Simulation summary

With HSE06@PBE, we obtain for Cs2Pb2Cl3I3 in Pmm2, no. 25 a theoretical smallest direct gap of 2.416 eV.
Calculations on SrAl2HfO6 in P4/mmm, no. 123 with PW91 yield a theoretical smallest direct gap of 2.751 eV.
Calculations on Li2PbMgP2O8 in P-3, no. 147 (uniaxially strained by +1.6% along [11-20], zero transverse strain) with HSE06@PBE yield a theoretical smallest direct gap of 6.357 eV.
With rev-vdW-DF2, we obtain for W4SeTe7 in P3m1, no. 156 (+2% biaxial (0001) strain at constant perpendicular cell length) a theoretical smallest direct gap of 0.487 eV.